AlSb (F-43m) with Si on 3.12% of the Al sites (5.4×10²⁰ cm⁻³), periodic array of neutral dopants, at the undoped r2SCAN+rVV10 lattice, no spin-orbit coupling / TASK on r²SCAN geometries (remark: not checked against measurements) / calculated mean energy of the majority-spin impurity band in the gap (above the valence band edge): 1.79 eV / calculated bottom of the majority-spin impurity band in the gap (above the valence band edge): 1.45 eV / calculated top of the majority-spin impurity band in the gap (above the valence band edge): 1.90 eV / filling of the majority-spin impurity band in the gap: 90 % / share on Si of the majority-spin impurity band in the gap: 20 % / share on Si's neighbors of the majority-spin impurity band in the gap: 48 %
MoTe₂ (2H polytype, P63/mmc) containing 5.4×10²⁰ Tc atoms per cm³ on 4.17% of its Mo lattice sites, bulk layered crystal, periodic array of neutral dopants, at the undoped r2SCAN+rVV10 lattice, site symmetry mm2, no spin-orbit coupling / r²SCAN on r²SCAN+rVV10 geometries (remark: not checked against measurements; another form is close in energy, and other methods may prefer it) / calculated mean energy of the majority-spin impurity band in the gap (above the valence band edge): 0.46 eV / calculated bottom of the majority-spin impurity band in the gap (above the valence band edge): 0.33 eV / calculated top of the majority-spin impurity band in the gap (above the valence band edge): 0.52 eV / filling of the majority-spin impurity band in the gap: 100 % / share on Tc of the majority-spin impurity band in the gap: 23 % / share on Tc's neighbors of the majority-spin impurity band in the gap: 13 %
Ga-doped ZnSe (F-43m, 6.25% of Zn sites substituted, 1.4×10²¹ cm⁻³), periodic array of neutral dopants, at the undoped r2SCAN lattice, no spin-orbit coupling / LAK on r²SCAN geometries (remark: not checked against measurements; its carriers are neither clearly free nor bound) / calculated mean energy of the majority-spin impurity band in the gap (above the valence band edge): 2.26 eV / calculated bottom of the majority-spin impurity band in the gap (above the valence band edge): 1.82 eV / calculated top of the majority-spin impurity band in the gap (above the valence band edge): 2.34 eV / filling of the majority-spin impurity band in the gap: 98 % / share on Ga of the majority-spin impurity band in the gap: 36 % / share on Ga's neighbors of the majority-spin impurity band in the gap: 45 %
ZnO (P63mc) with V on 2.78% of the Zn sites (1.2×10²¹ cm⁻³), periodic array of neutral dopants, at the undoped r2SCAN lattice, no spin-orbit coupling / HSE06 on r²SCAN geometries (remark: not checked against measurements) / calculated mean energy of the majority-spin impurity band in the gap (above the valence band edge): 0.88 eV / calculated bottom of the majority-spin impurity band in the gap (above the valence band edge): 0.85 eV / calculated top of the majority-spin impurity band in the gap (above the valence band edge): 0.90 eV / filling of the majority-spin impurity band in the gap: 100 % / share on V of the majority-spin impurity band in the gap: 74 % / share on V's neighbors of the majority-spin impurity band in the gap: 16 %